First-principles data

rhombohedral Ag₄Al₃ (R3) by DFT-r2SCAN -> unit-cell edge length a 7.594 angstrom, c-axis lattice parameter 6.896 angstrom, D_calc 7.412 g/cm3, average nearest-neighbor distance ⟨d_NN⟩ 2.761 angstrom, mean nearest-neighbour (NN) distance of silver for a coordination number of 12 2.862 angstrom
Pd2In3Pb (Fmm2) by DFT-r2SCAN -> ΔE_f -0.38 eV/atom
rhombohedral In₃Al₂P₃Sb₂ (R3m) by PET-OMat-S+D3(BJ) (machine-learned potential) -> compression modulus 58 GPa
rhombohedral Zr₃NbN₄ (R-3m), Mo substituting for Nb, substituted fraction x = 1/4 by DFT-HSE06 -> substitution energy 1.75 eV